First-principles data

With harmonic transition-state theory on r2SCAN+rVV10//rev-vdW-DF2, we obtain for the reaction Mo(N(CH3)2)* → Mo(CH3NCH2)* + H* on Mo(321) (remark: the same calculation in rev-vdW-DF2 missed its lab check on barriers) a log10 of the forward rate constant in s⁻¹ (200 °C) of 8.7, a log10 of the forward rate constant in s⁻¹ (300 °C) of 9.3, a log10 of the forward rate constant in s⁻¹ (400 °C) of 9.8 and a log10 of the backward rate constant in s⁻¹ (300 °C, per site at unit coverages) of 1.0. With harmonic transition-state theory on rev-vdW-DF2, we obtain for the reaction Ru(EtCp)(dmpd)* + H* → Ru(dmpd)* + EtCpH* on Ru(0001) precovered with 10.1 H per nm² (1.59 nm² cell, EtCpH: 1-ethylcyclopentadiene, dmpd: 2,4-dimethylpentadienyl) (remark: this method missed its lab check on clean surfaces' barriers; the search may have missed a lower arrangement of the layer; only an estimate, as no saddle converged; may be too fast, as any rise to the separated fragments isn't counted) a log10 of the forward rate constant in s⁻¹ (200 °C, per site at unit coverages) of -4.0, a log10 of the forward rate constant in s⁻¹ (300 °C, per site at unit coverages) of -1.0 and a log10 of the forward rate constant in s⁻¹ (400 °C, per site at unit coverages) of 1.2.